Simulation summary

PBEsol gives cubic ordered Al<sub>0.25</sub>Ga<sub>0.75</sub>P in P-43m, #215 (+1.5% biaxial strain in the (001) plane) a volume of 21 Å³ per atom. PBE0 predicts that orthorhombic K1 O6 Sc1 Sn2 in Amm2, #38 (at 8 GPa) has a theoretical smallest direct gap of 5.412 eV. LDA gives orthorhombic Br6 Cd1 Cs2 Pb1 in Pmm2, #25 a density of 5.070 g/cm³, a mean distance to the nearest neighbour of 2.940 Å, a lattice constant a of 5.613 Å, a lattice constant b of 11.01 Å, a lattice constant c of 5.643 Å and a mean distance from the Cd site to its 3 nearest neighbours of 2.650 Å. SevenNet-0 (machine-learned potential) predicts that trigonal C4 Hf1 Si3 in P3m1, #156 (remark: without LO-TO splitting) has a highest zone-center phonon of 847 cm⁻¹.